First-principles data

| Compound | Space group | Method | Result |
|---|---|---|---|
| La2PaPuN6 | P21/c | r2SCAN meta-GGA | electron effective mass m* along a direction tilted 22° from the reciprocal axis a* 2.4 m0; conduction-band effective mass along b 3.0 m0; effective electron mass at 2° to the [10−1] direction 28 m0 |
| Cu3BaO4 | Cmmm, orthorhombic | r2SCAN meta-GGA | main component Vzz of the EFG tensor at Ba -12.6 ×10²¹ V/m²; Ba quadrupolar asymmetry parameter ηQ 0.03; magnitude of the Ba quadrupole coupling constant 71.9 MHz; maximum barium nuclear quadrupole resonance (NQR) frequency 35.9 MHz; main component Vzz of the EFG tensor at O 7.73 ×10²¹ V/m²; O quadrupolar asymmetry parameter ηQ 0.83 |
| WRb2F7 | C2/c, monoclinic | r2SCAN+U | W-projected spin moment magnitude from a calculation with spin-orbit coupling 0.46 μ_B; net spin moment with SOC 0.98 μB per formula unit |
| PuTh2Sr3As6 | C2/m, monoclinic | r2SCAN+rVV10 | splitting between the top valence band and the next same-spin band 0.08 eV |